Calculated properties

Q: What does DFT (PBE) give for a freestanding sheet of ordered GaTe0.5S0.5?
A: The mixing energy relative to isostructural GaS and GaTe sheets is 31.78 meV/atom.